Simulation summary

| Crystal | Space group | Functional | θ_D from elastic constants [K] |
|---|---|---|---|
| GaCs₂F₅ | P4/mmm, #123 | HSE | 209.9 |
| WPt | P4/nmm | GGA-PBEsol | 300.3 |
| Ni₂Mo₃Ta | Fmm2, #42 | HSE | 449.0 |
| BAl₃N₂As₂ | Cm, #8 | GGA-PBEsol | 546.3 |
| MoNb2TaC4 | Pmm2 | GGA-PBEsol | 699.5 |
| ordered Cd₂Sn₀.₅Ge₀.₅O₄ | C2/m, #12 | GGA-PBEsol | 348.6 |
| Mg4ZnTe5 | I-4m2 | GGA-PBEsol | 188.7 |
| AlLuIn₂Se₆ | R3, #146 | GGA-PBEsol | 235.9 |
| CdCaO₂ | R3̄m, #166 | GGA-PBEsol | 439.1 |
| Bi₂HgInAs₂ | Pm, #6 | r²SCAN | 134.9 |
| In₂AuNb | P4/mmm, #123 | HSE | 279.1 |
| SrMgCdH6 | P312 | PET-OMat-S+D3(BJ) (machine-learned potential) | 327.9 |
| AlAg₂Ba | R3̄m, #166 | HSE | 197.0 |
| GaLaInCa | F4̄3m, #216 | GGA-PBEsol | 239.2 |
| Cs3RbTe2 | P-4m2 | GGA-PBEsol | 96.88 |
| Cu₂Ba₂STe₂ | C2/m, #12 | PET-OMAD-S (machine-learned potential) | 178.9 |